{"compound": "a Si dangling bond (backed by two Si and one O) near the interface of Al2O3 on Si(001)", "system": "0.6 Å into the Si from interface 1, the upper (001) face of Si against Al2O3, total charge 0, reaction: among the atoms of Si-H + HCl, a step that breaks Si-H and O-H and forms Si-Cl, Al-O and H-H", "method": "RPBE", "remark": "one path at one site in one model; the products have a lower arrangement; not checked against measurements", "energy of the final state relative to the neutral passivated site alone and HCl in the gas [eV]": 1.29}
{"compound": "interfacial Si dangling bond (O₂Si back-bonds) at the Si(110)/SiO2 interface", "system": "1.4 Å into the amorphous SiO2 from interface 1, total charge 0, reaction: Si-H + HCl → Si-Cl + H2", "method": "r2SCAN meta-GGA", "remark": "one path at one site in one model; the products have a lower arrangement; not checked against measurements", "energy of the final state relative to the neutral passivated site alone and HCl in the gas [eV]": -0.03}
{"compound": "Si dangling bond with threefold C back-bonding near the nitrided SiO2/4H-SiC interfaces on the polar c-plane faces", "system": "0.7 Å into the 4H-SiC from interface 1, the Si face, (0001), of 4H-SiC against nitrided SiO2, total charge 0, reaction: Si-H + HCl → Si-Cl + H2", "method": "HSE06 hybrid DFT", "remark": "one path at one site in one model; the products have a lower arrangement; not checked against measurements", "energy of the final state relative to the neutral passivated site alone and HCl in the gas [eV]": 1.53}